Simulation summary

At the r2SCAN meta-GGA level, ZrAuZn2 (F-43m, No. 216) shows a reflectance dip wavelength of 530 nm and a minimum reflectance of the dip of 44 %.